Simulation summary

We ran r2SCAN+rVV10 with HSE06 band edges on Pbca PdS2(001) on P4mm BaTiO3(100) and found that its valence band offset E$_v$(PdS$_2$) − E$_v$(BaTiO$_3$) is 1.42 eV and its conduction band offset E$_c$(PdS$_2$) − E$_c$(BaTiO$_3$) is -0.963 eV.
When a P6$_3$/mcm Ti$_5$Si$_3$ (10$\bar{1}$0)/P$\bar{6}$m2 WC (10$\bar{1}$0) stack is calculated with r2SCAN+rVV10, the W$_{sep}$ is 5.16 J m⁻², the shortest nearest-neighbour distance across the interface is 1.99 Å and the contact potential difference (CPD) is -1.67 eV.
We ran r2SCAN+rVV10 with HSE06 band edges on the cubic ZnSe(111)A/orthorhombic Ag2BaSnSe4(010) heterojunction and found that its valence band offset E$_v$(ZnSe) − E$_v$(Ag$_2$BaSnSe$_4$) is -1.80 eV and its conduction band offset E$_c$(ZnSe) − E$_c$(Ag$_2$BaSnSe$_4$) is -0.327 eV.
When a P$\bar{6}$m2 LiPd (10$\bar{1}$0)/F$\bar{4}$3m AlAs (110) stack is calculated with r2SCAN+rVV10, the shortest nearest-neighbour distance across the interface is 2.44 Å and the interfacial dipole shift is -0.0582 eV.
We ran r2SCAN+rVV10 on Cmcm InVO4(010) on P-3m1 La2O3(0001) and found that its W$_{sep}$ is 1.88 J m⁻², its shortest nearest-neighbour distance across the interface is 2.05 Å and its interfacial dipole shift is 2.61 eV.
We ran r2SCAN+rVV10 on a P6$_3$/mmc La (0001)/P4$_2$/mnm RuO$_2$ (110) stack and found that its W$_{sep}$ is 4.93 J m⁻², its shortest nearest-neighbour distance across the interface is 2.24 Å and its contact potential difference (CPD) is -2.06 eV.
When a Pm$\bar{3}$m RuAl (100)/P6$_3$/mmc MgMoN$_2$ (0001) stack, fit 3 is calculated with r2SCAN+rVV10, the shortest nearest-neighbour distance across the interface is 2.62 Å and the interfacial dipole shift is 0.864 eV.
We ran r2SCAN+rVV10 on a Fm$\bar{3}$m BaS (100)/P$\bar{4}$m2 AlInAs$_2$ (100) [zincblende (110)] stack and found that its W$_{sep}$ is 0.450 J m⁻², its shortest nearest-neighbour distance across the interface is 2.29 Å and its interfacial dipole shift is -1.85 eV.
When a P4/mmm PdHg (101)/I4/mmm OsAl$_2$ (001) stack is calculated with r2SCAN+rVV10 (remark: this method failed a lab check: work of separation), the W$_{sep}$ is 2.86 J m⁻².
When BaCuSF [P4/nmm, #129] is calculated with r2SCAN+rVV10, the compression modulus is 71 GPa.
When an Im$\bar{3}$m Mo (110)/F$\bar{4}$3m BeTe (110) stack is calculated with r2SCAN+rVV10 (remark: this method failed a lab check: work of separation), the W$_{sep}$ is 2.10 J m⁻².
When R3m InSe (0001) with a P6$_3$/mmc BaAgP (0001) overlayer is calculated with r2SCAN+rVV10 with HSE06 band edges, the valence band offset E$_v$(BaAgP) − E$_v$(InSe) is 1.79 eV and the conduction band offset E$_c$(BaAgP) − E$_c$(InSe) is 1.40 eV.
We ran HSE06+SOC on the Al$_{0.3125}$Ga$_{0.6875}$As$_{0.875}$P$_{0.125}$/Ga$_{0.75}$In$_{0.25}$As heterojunction on a (001) GaAs substrate and found that its conduction band offset E$_c$(Ga0.75In0.25As) − E$_c$(Al0.3125Ga0.6875As0.875P0.125) is -0.538 eV, its valence band offset E$_v$(Al0.3125Ga0.6875As0.875P0.125) − E$_v$(Ga0.75In0.25As) is -0.324 eV, its calculated band gap of Al$_{0.3125}$Ga$_{0.6875}$As$_{0.875}$P$_{0.125}$ is 1.81 eV and its calculated band gap of Ga0.75In0.25As is 0.950 eV.
We ran r2SCAN+rVV10 on a P6$_3$/mmc K$_3$Sb (10$\bar{1}$1)/C2/m Ga$_2$O$_3$ (100) stack and found that its W$_{sep}$ is 0.653 J m⁻², its shortest nearest-neighbour distance across the interface is 2.76 Å and its interfacial dipole shift is -2.15 eV.
When Li$_4$Hg$_3$Sb [Im$\bar{3}$m, #229] is calculated with r2SCAN+rVV10, the atomic volume is 18.3 Å^3/atom.
We ran r2SCAN+rVV10 on Ir (111) on top of SrO (001) and found that its metal–substrate distance is 2.47 Å.
We ran r2SCAN+rVV10 on an Ibam SiS$_2$ (100)/R$\bar{3}$c RhF$_3$ (01$\bar{1}$2) stack and found that its W$_{sep}$ is 0.573 J m⁻², its shortest nearest-neighbour distance across the interface is 2.39 Å and its interfacial dipole shift is -1.73 eV.
We ran r2SCAN+rVV10 on a P6/mmm YSi$_2$ (10$\bar{1}$0)/Fm$\bar{3}$m SrO (100) stack and found that its shortest nearest-neighbour distance across the interface is 2.08 Å and its interfacial dipole shift is 2.09 eV.
When a P4/nmm Ba$_2$OTe (001)/P6$_3$mc CdSe (10$\bar{1}$0) stack is calculated with r2SCAN+rVV10, the W$_{sep}$ is 0.430 J m⁻², the shortest nearest-neighbour distance across the interface is 2.87 Å and the interfacial dipole shift is -1.49 eV.
When Fm-3m K2Se(110) on Pnnm FeP2(001), fit 2 is calculated with r2SCAN+rVV10, the W$_{sep}$ is 0.891 J m⁻², the shortest nearest-neighbour distance across the interface is 2.45 Å and the interfacial dipole shift is -2.22 eV.
We ran r2SCAN+rVV10 on an Im$\bar{3}$m Ta (110)/Cmc2$_1$ BaMgF$_4$ (010) stack and found that its shortest nearest-neighbour distance across the interface is 2.16 Å and its interfacial dipole shift is 2.12 eV.
We ran HSE06+SOC on CdS/ZnSe0.5Te0.5 on ZnSe0.5Te0.5(001) and found that its conduction band offset E$_c$(ZnSe$_{0.5}$Te$_{0.5}$) − E$_c$(CdS) is 0.945 eV, its valence band offset E$_v$(CdS) − E$_v$(ZnSe$_{0.5}$Te$_{0.5}$) is -1.15 eV, its calculated band gap of CdS is 2.11 eV and its calculated band gap of ZnSe$_{0.5}$Te$_{0.5}$ is 1.90 eV.
When an Im$\bar{3}$m Mo (100)/I4/mmm WSi$_2$ (001) stack, fit 2 is calculated with r2SCAN+rVV10, the W$_{sep}$ is 5.74 J m⁻², the shortest nearest-neighbour distance across the interface is 2.67 Å and the contact potential difference (CPD) is -0.690 eV.
We ran r2SCAN+rVV10 on a Cmmm BiTi$_8$O$_7$ (010)/Fm$\bar{3}$m TiC (100) stack and found that its W$_{sep}$ is 2.55 J m⁻², its shortest nearest-neighbour distance across the interface is 2.11 Å and its contact potential difference (CPD) is -1.45 eV.
When Fm-3m Al(111) on P21/c MoO2(100) is calculated with r2SCAN+rVV10, the W$_{sep}$ is 2.06 J m⁻², the shortest nearest-neighbour distance across the interface is 1.80 Å and the contact potential difference (CPD) is -0.207 eV.
We ran r2SCAN+rVV10 on Ag(001) on InTaO4(010) (wolframite structure) (remark: this method failed a lab check: a work of adhesion's change between two substrates) and found that its W$_{sep}$ is 1.05 J m⁻², its interfacial work of adhesion (bounded above by 2γ of the metal) is 1.05 J m⁻² and its Young–Dupré contact angle is 101 degrees.
When Fm$\bar{3}$m CaTe (100) with a Fd$\bar{3}$m Ca$_2$Ta$_2$O$_7$ (100) overlayer is calculated with r2SCAN+rVV10 with HSE06 band edges, the valence band offset E$_v$(Ca$_2$Ta$_2$O$_7$) − E$_v$(CaTe) is -1.49 eV and the conduction band offset E$_c$(Ca$_2$Ta$_2$O$_7$) − E$_c$(CaTe) is 0.199 eV.
We ran DFT (r2SCAN) on IrPt on amorphous HfO2 (remark: a learned potential made the glass; this method failed a lab check: effective work function on HfO₂) and found that its effective metal work function is 5.09 eV.
When a P$\bar{6}$m2 ZrTe (10$\bar{1}$1)/P6$_3$/mmc InSe (0001) stack is calculated with r2SCAN+rVV10, the shortest nearest-neighbour distance across the interface is 2.66 Å and the interfacial dipole shift is -2.06 eV.
When I$\bar{4}$2m Cu$_2$CdGeSe$_4$ (001) with a P$\bar{3}$m1 TiS$_2$ (0001) overlayer is calculated with r2SCAN+rVV10 with HSE06 band edges, the valence band offset E$_v$(TiS$_2$) − E$_v$(Cu$_2$CdGeSe$_4$) is 0.161 eV and the conduction band offset E$_c$(TiS$_2$) − E$_c$(Cu$_2$CdGeSe$_4$) is -0.0522 eV.
We ran r2SCAN+rVV10 on Pm-3m CsPbF3(100) on I4/mmm BaO2(001) and found that its W$_{sep}$ is 0.416 J m⁻², its shortest nearest-neighbour distance across the interface is 2.72 Å and its interfacial dipole shift is -1.02 eV.
We ran r2SCAN+rVV10 on a P6/mmm VB$_2$ (10$\bar{1}$1)/R3m InGaZnO$_4$ (11$\bar{2}$0) stack (remark: this method failed a lab check: work of separation) and found that its W$_{sep}$ is 1.27 J m⁻².